Crystal & Symmetry & System & Functional & Remark & Result \\
\hline
AlBaHSn & P3m1, No. 156 & (11$\bar{2}$0)-oriented surface, 11.4-Å-thick slab & GGA-PBEsol & - & surface energy 0.82 J/m2 \\
AgIn$_2$Sn$_2$ & I4mm, No. 107 & - & GGA-PBEsol & - & formation energy 0.00 eV/atom \\
Pd2OCl2 & I41/amd & neutral Cl vacancy, 30-atom cell, from the pure elements & GGA-PBEsol & - & formation energy 2.48 eV \\
Zr5Sb3S & P-31m & neutral S vacancy, 54-atom cell, from the pure elements & vdW-DF-C09 & doubtful: it includes the strain energy of another functional's geometry & formation energy 3.09 eV \\